Simulation summary

* MgPb2Sn2Se5 (Imm2, orthorhombic): r²SCAN cell volume per atom 27.0 Å³/atom
* IrB (P63/mmc, hexagonal): CHGNet 0.3.0 (machine-learned potential) (remark: doubtful: it relaxed to a cell whose proportions differ from the given one's by over 8%) cell volume per atom 10.8 Å³/atom
* Po3Se4S2 (P1): optB86b-vdW (remark: doubtful: it includes the strain energy of another functional's geometry) formation enthalpy -0.06 eV per atom
* TaMoSi3C5 (R3m, rhombohedral): GGA-PBEsol softest optical mode frequency at q = 0 (negative if unstable) 62.58 1/cm
* SnPb3Te4 (Pm-3m, cubic): r²SCAN alloy formation enthalpy from the Fm-3m parent compounds PbTe and SnTe 5.294 meV per atom
* CaYAuAg (F-43m, cubic): MACE-MPA-0 (machine-learned potential) formation enthalpy -0.57 eV per atom
* BiSbAs2 (R3m), +1% uniaxial strain along [1-100]: r2SCAN+D3(BJ) ⟨ε_⊥⟩ -0.325 %
* SrPd2As2 (Fmmm, orthorhombic): PET-OMAD-S (machine-learned potential) bulk modulus 85 GPa
* TaNbGe (Fmmm, orthorhombic): HSE formation enthalpy -0.45 eV per atom
* h-BN, +1.5% shear strain between [0001] and [1-100]: DD-PBE0 theoretical E_g 6.35 eV; vs lab value: unstrained BN (hexagonal, P63/mmc): band gap 6.4 eV (approximate)
* Pt2AgAu (P2/m): LDA softest optical mode frequency at q = 0 (negative if unstable) 73.33 1/cm
* Zr6C5 (C2/m, monoclinic): GGA-PBEsol (remark: without LO-TO splitting) highest-frequency Γ mode without LO–TO splitting 639 1/cm
* CsKCd2Cl4Br2 (I4/mmm, tetragonal): GAM (remark: doubtful: the cell and its end members may not have kept one structure) alloy formation enthalpy from the P4/mmm parent compounds CsCdCl2Br and KCdCl2Br 1.224 meV per atom
* IrNi5 (Cmmm), -0.75% biaxial strain in the (010) plane: HSE (remark: doubtful: the cell isn't fully relaxed) net magnetization 0.91 μB per atom
* Zr4CN3 (Pm): GGA-PBEsol room-temperature resistivity 47.9 μΩ·cm
* Ti3Pt3Pb2Si (P3m1): r²SCAN softest optical mode frequency at q = 0 (negative if unstable) 54.14 1/cm, average κ_L at 300 K 7.772 W m⁻¹ K⁻¹, κ_L (⊥ c, 300 K) 8.337 W m⁻¹ K⁻¹, c-axis κ_lat at 300 K 6.642 W m⁻¹ K⁻¹, mean κ_lat of the monoisotopic crystal at T = 300 K 7.818 W m⁻¹ K⁻¹